Calculated properties

[HSE06 hybrid DFT] wurtzite AlN, Ca at the Al position adjacent to a missing N atom, charge -1, spin 1/2, about C1 symmetry, nucleus: N with 4 Al at 1.91 to 1.92 Å and 1 Ca at 2.95 Å, 1.92 Å from the atom with the most spin: ¹⁴N principal hyperfine coupling constant (smallest in magnitude) = 22.2 MHz, ¹⁴N HFC principal value A_ii (second largest in magnitude) = 22.6 MHz, ¹⁴N hyperfine A-tensor eigenvalue with the largest absolute value = 28.6 MHz, core spin-polarisation contribution to the ¹⁴N Fermi contact term = -1.51 MHz
[HSE06 ΔSCF on r2SCAN+rVV10 geometries] β-Ga2O3 (010) surface without adsorbates, F atom (bonded to Ga of the surface) of reacted WF6 (split into F5W (on Ga and O) and F (on Ga)), coverage 0.73 per nm² (remark: not checked against measurements; the surface is metastable, as it has a lower form; other products may be lower): F 1s BE shift (reference: F attached to W in WF6 vapor) = -4.40 eV
[r2SCAN meta-GGA] RuSi (Pm-3m), in shear on (123) along [11-1], other stresses relaxed (remark: past the first instability in r2SCAN): elastic strain energy per atom at a shear strain of 14% = 96.3 meV atom⁻¹, elastic strain energy per atom at a shear strain of 17.5% = 143.1 meV atom⁻¹, elastic strain energy per atom at a shear strain of 21% = 193.0 meV atom⁻¹, elastic strain energy per atom at a shear strain of 24.5% = 244.4 meV atom⁻¹, elastic strain energy per atom at a shear strain of 28% = 295.2 meV atom⁻¹
[ωB97M-V//r2SCAN+rVV10] uncovered monoclinic WO3 (001), etch step NF3(g) → F (on 1 W) + NF2 (on 1 O) (NF3 breaking its N-F bond), 1.08 nm² cell (remark: not checked against measurements): barrier height measured from the adsorbed state = 1.35 eV, transition state energy with respect to the separated reactants = 0.88 eV, E_b,rev = 1.43 eV, overall barrier height, max(E_j − E_i) for state j after state i = 1.35 eV
[G0W0@ωB97X-D3(BJ)//ωB97X-D3(BJ)] gaseous Rh(NMe2)3, name: tris(dimethylamido)rhodium (remark: not checked against measurements): ionization energy of occupied level 7, counted from the highest, degenerate levels grouped = 12.9 eV, ionization energy of occupied level 8, counted from the highest, degenerate levels grouped = 13.5 eV, ionization energy of occupied level 9, counted from the highest, degenerate levels grouped = 14.8 eV, ionization energy of occupied level 10, counted from the highest, degenerate levels grouped = 15.1 eV, ionization energy of occupied level 11, counted from the highest, degenerate levels grouped = 15.4 eV, ionization energy of occupied level 12, counted from the highest, degenerate levels grouped = 15.7 eV
[HSE06 on r2SCAN geometries] amorphous In-Ga-Zn oxide (In:Ga:Zn = 4:1:1), O atom (bonded to 3 In; 3.64 Å from the defect) at an O vacancy holding one H (charge -1; as H on metal; the missing O was bonded to 4 In; nearest metals In at 1.8 Å, In at 2.1 Å, In at 2.5 Å, In at 2.5 Å and Ga at 3.4 Å) (remark: such values missed their lab check; a learned potential made the glass; it may ionize in a larger cell; metals trap two of the electrons, and in HSE06 such forms are almost never as stable as charge +1; the sign means little, as η is near 1): ¹⁷O NMR quadrupolar coupling parameter C_Q = 3.18 MHz
[r2SCAN+rVV10//rev-vdW-DF2] Langmuir–Hinshelwood step acac(a) + NH3(a) → Hacac(a) + NH2(a) over Ir(100), Hacac: acetylacetone (enol), acac: acetylacetonate (remark: the same calculation in rev-vdW-DF2 missed its lab check): activation barrier from reactants adsorbed at infinite separation = 1.01 eV
[DFT (PBEsol)] pristine Ru(0001) slab, band of the antisymmetric C-H stretch of CH3 bonded to N (the 3rd highest in wavenumber of 3 such; one mode per cell) at the reacting site after the step Ta(NMe2)5 → Ta(NMe2)4* + NMe2*, 1.0 nm² cell (remark: not checked against measurements; another conformer than in r2SCAN+rVV10; the product may have lower forms): out-of-plane IR intensity per cell = 2.7 km/mol
[DD-RSH-CAM] zinc-blende GeSi (No. 216), Ta at the Si position: ZPL position for hole capture by a center of charge -1 = 0.61 eV, relaxation energy for hole capture in charge state -1 = 0.10 eV, mean phonon energy ħω for hole capture at q = -1 = 30 meV, lower bound on the Huang–Rhys factor S for hole capture in charge state -1 = 3.4, classical NMP hole-capture barrier (initial charge state -1) = 0.65 eV, free-to-bound emission peak (radiative hole capture, initial q = -1) = 0.51 eV
[DFT (PBEsol)] 3-atom Ru cluster on α-cristobalite SiO2(101) at 4.9 Cl nm⁻², unreacted with the surface (remark: the same calculation in r2SCAN+rVV10 missed its lab check; rests on an intact structure that is metastable against reacting with the surface): E_upright/heaped − E_flat = 0.00 eV
[HSE06 on r2SCAN geometries] AlN (P63mc) with C on 2.78% of the Al sites (1.3×10²¹ cm⁻³), periodic array of neutral dopants, at the undoped r2SCAN lattice, site symmetry m, no spin-orbit coupling (remark: not checked against measurements): calculated centroid of the minority-spin C p-derived in-gap level, measured from the valence band maximum = 5.46 eV, calculated lower band edge of the minority-spin C p defect band within the gap, above E_V = 5.37 eV, calculated upper edge of the minority-spin C p in-gap level relative to the VBM = 5.51 eV, occupancy of the minority-spin C p-like gap state = 0.0 %, C character of the minority-spin C p level in the band gap = 45 %
[r2SCAN meta-GGA] tungstenite (WS2) (No. 194), C at the S position adjacent to C at the S position, 2H polytype, at the measured lattice, charge -2, D3h symmetry, atom: one of the defect's two C, with 1 C and 3 W as neighbours: single-atom spring constant k_max along the stiffest direction with all other atoms clamped = 22.7 eV/Å², on-site force constant along the intermediate principal axis (all other atoms fixed) = 22.5 eV/Å², lowest eigenvalue of the single-atom Hessian (all other atoms frozen) = 14.3 eV/Å²
[LAK on r2SCAN geometries] a-InGaZnO (In:Ga:Zn = 2:1:3), O atom (bonded to 2 In and 2 Zn at 1.99 to 2.24 Å), defect-free, quenched sample 7 (remark: such values missed their lab check; a learned potential made the glass): ¹⁷O NMR quadrupolar coupling parameter C_Q = -2.49 MHz
[RPBE] one adsorbed S atom on an Zn(0001) substrate (remark: not checked against measurements): adsorption energy relative to the free atom (negative = bound) = -3.592 eV
[r2SCAN on r2SCAN+rVV10 geometries] HfO2(001) (monoclinic, clean surface), C atom (bonded to O and Co, and to O of the surface; one of 2 alike) of intact adsorbed CoCp(CO)2, coverage 0.95 per nm² (remark: the surface is metastable, as it has a lower form; a bond of the surface opens): Bader atomic charge q(C) in the electronic ground state = 1.19 e, difference between the highest and lowest initial-state C 1s shifts of like atoms = 0.11 eV
[r2SCAN+rVV10//rev-vdW-DF2] dissociation of adsorbed Al(N(CH3)2)F2 into adsorbed AlF2 and adsorbed N(CH3)2 on Al-terminated D023-ZrAl3(110) (remark: the same calculation in rev-vdW-DF2 missed its lab check): E_a from the adsorbed reactant = 0.93 eV, transition-state level on the energy profile, with the gas-phase reactant as zero = -1.99 eV
[r2SCAN on r2SCAN+rVV10 geometries] bare Mo(110), C atom (bonded to 3 H and N; C-N 1.47 Å; one of 7 alike) of intact adsorbed Mo(NMe2)4, coverage 0.89 per nm² (remark: partly dissociated, with a bond stretched by over 18%): Bader atomic charge q(C) in the electronic ground state = 0.33 e, final-state partial charge on C from Bader analysis, including the charge of the core hole = -0.78 e, increase in the adsorbate's Bader electron population with the core hole (an overestimate of the charge transfer) = 0.63, difference between the highest and lowest initial-state C 1s shifts of like atoms = 0.33 eV
[r2SCAN+rVV10//rev-vdW-DF2] SiH3CH3 adsorbed on the Ni/Si-terminated (111) surface of NiSi at an acetylacetonate precoverage of 1.9 nm⁻², 1.54 nm² cell, acac: acetylacetonate (remark: a rough estimate, and no saddle; the path's top lies elsewhere): energy required to push the molecule through the adsorbed layer, relative to the gas = 0.34 eV
[r2SCAN+rVV10] Y-substituted polar orthorhombic HfO2 with Y on 6.25% of cation sites and 1.56% of the O sites vacant to compensate it, (111) film at +2% biaxial strain, one quasi-random Hf30Y2O63 cell, lowest unconstrained path found for polarization reversal in 32 formula units (remark: the saddle is unconfirmed): V/N_cation at the transition state = 33.98 Å^3, calculated band-gap energy (at the transition state) = 4.38 eV
[r2SCAN-D4/SMD//B3LYP-D4 with 12 explicit outer waters] aqueous equilibrium [Ce(H2O)8]³⁺ + C2F3O2⁻ ⇌ [Ce(C2F3O2)(H2O)8]²⁺, ligand, in any protonation state: trifluoroacetate (remark: the same calculation in ωB97M-V/SMD missed its lab check; the method's mean absolute error on like measurements is 2.9 log units; Ce's f orbital was held fixed, which can move it by several kJ/mol): common logarithm of the equilibrium binding constant at 25 °C = 4.0
[DD-r2SCAN] InGaZnO4 (No. 10), N at the O position adjacent to Sn at the In position, with its cations ordered, on the In site with 6 O neighbours at a mean 2.19 Å and the O site with 1 Ga + 3 In neighbours at a mean 2.15 Å, net spin 1 μB at charge +1 and 0 μB at charge 0 (remark: the pair isn't bound at some charges; such values missed their lab check): photon energy of vertical emission on electron capture at charge +1, if radiative = 1.24 eV, vertical absorption energy for exciting an electron from the defect at charge 0 to the conduction band = 3.52 eV, vertical PL energy, valence band hole captured by the defect at q = 0 = 0.57 eV, vertical excitation energy from the VBM to the defect level, initial charge state +1 = 2.85 eV
[HISS] complex of one nitrogen vacancy and 2 fluorine atoms near the interface of SiO2 on GaN(1-100), 0.5 Å into the GaN from interface 1 (remark: one site in one model; a metastable level in HSE06; the same calculation in HSE06 missed its lab check): +1/0 trap level above the GaN valence band edge = 3.84 eV
[PBEsol on r2SCAN+rVV10 geometries] short-circuited Mo(110)/Hf0.5Zr0.5O2(001)/Mo(110) capacitor with a polar Pca2_1 film, 8 cation planes thick, ordered alloy, bcc Mo strained to fit the film, abrupt single-domain model, polarization counted from cubic fluorite, with Mo in place of all the outermost cations and 1 O added for each outermost cation at its top interface, polarized toward the top interface (remark: not checked against measurements): out-of-plane electric field E_film (negative if opposed to the polarization P) = 3.5 MV/cm
[r2SCAN meta-GGA] Ta4N3 (No. 139), Si interstitial, vacancy-ordered rock-salt structure (remark: not checked against measurements; the ideal crystal is unstable in this method): solution energy of Si relative to bulk Si = 3.91 eV